Q: What does DFT-r2SCAN give for orthorhombic Cu<sub>2</sub>Zn (Immm)?
A: The volume is 12 Å³/atom.